We ran DFT-r2SCAN on NiAs-type TiAs (P63/mmc) and found that its Ti c-axis RMS displacement at 298 K is 0.066 Å, its 298 K rms displacement ⟨u_⊥c²⟩^(1/2) of titanium atoms is 0.079 Å, its As c-axis RMS displacement at 298 K is 0.069 Å and its 298 K rms displacement ⟨u_⊥c²⟩^(1/2) of arsenic atoms is 0.068 Å.
We ran DFT-r2SCAN on Sr3CaMn2O5S2 (I-4m2) and found that its O c-axis RMS displacement at 298 K is 0.101 Å, its 298 K rms displacement ⟨u_⊥c²⟩^(1/2) of oxygen atoms is 0.082 Å, its S c-axis RMS displacement at 298 K is 0.097 Å and its 298 K rms displacement ⟨u_⊥c²⟩^(1/2) of sulfur atoms is 0.108 Å.
When ZnSbF7 (Imma) is calculated with DFT-r2SCAN, the rms displacement of Zn along the a axis at 298 K is 0.088 Å, the u_rms(Zn) along b at 298 K is 0.118 Å, the Zn c-axis RMS displacement at 298 K is 0.153 Å, the rms displacement of Sb along the a axis at 298 K is 0.123 Å, the u_rms(Sb) along b at 298 K is 0.127 Å and the Sb c-axis RMS displacement at 298 K is 0.149 Å.
When MnCO3 (P2/c) is calculated with r²SCAN+U, the rms displacement of Mn along the a axis at 298 K is 0.090 Å, the u_rms(Mn) along b at 298 K is 0.089 Å, the Mn c-axis RMS displacement at 298 K is 0.088 Å, the rms displacement of C along the a axis at 298 K is 0.085 Å, the u_rms(C) along b at 298 K is 0.081 Å and the C c-axis RMS displacement at 298 K is 0.085 Å.
We ran r²SCAN+U on NiPdGaF6 (C2/c) and found that its rms displacement of Ni along the a axis at 298 K is 0.091 Å, its u_rms(Ni) along b at 298 K is 0.096 Å, its Ni c-axis RMS displacement at 298 K is 0.123 Å, its rms displacement of Pd along the a axis at 298 K is 0.110 Å, its u_rms(Pd) along b at 298 K is 0.122 Å and its Pd c-axis RMS displacement at 298 K is 0.104 Å.
When LaCdSbO (P4/nmm) is calculated with DFT-r2SCAN, the O c-axis RMS displacement at 298 K is 0.103 Å and the 298 K rms displacement ⟨u_⊥c²⟩^(1/2) of oxygen atoms is 0.091 Å.
We ran DFT-r2SCAN on KB3H8 (P21/m) and found that its rms displacement of H along the a axis at 298 K is 0.271 Å, its u_rms(H) along b at 298 K is 0.250 Å and its H c-axis RMS displacement at 298 K is 0.264 Å.
When AgFe2GaTe4 (I-42m) is calculated with r²SCAN+rVV10, the Ag c-axis RMS displacement at 298 K is 0.164 Å, the 298 K rms displacement ⟨u_⊥c²⟩^(1/2) of silver atoms is 0.156 Å, the Fe c-axis RMS displacement at 298 K is 0.127 Å, the 298 K rms displacement ⟨u_⊥c²⟩^(1/2) of iron atoms is 0.130 Å, the Ga c-axis RMS displacement at 298 K is 0.122 Å and the 298 K rms displacement ⟨u_⊥c²⟩^(1/2) of gallium atoms is 0.126 Å.